{"compound": "amorphous SiO2 slab bearing 4.1 OH per square nanometer of surface", "system": "band of the O-H stretch of hydrogen-bonded OH bonded to Si (the 2nd highest in wavenumber of 3 such; one mode per cell) at the reacting site before the step O-H* + O-SiMe2(NMe2)* → (O)2SiMe2* + HNMe2 (earlier: SiMe2(NMe2)2 binds at O-H and loses NMe2 as HNMe2), A_cell = 1.5 nm²", "method": "DFT (PBEsol)", "remark": "one small patch, and a learned potential made the glass", "average bond length for the stretching mode [Å]": 0.999}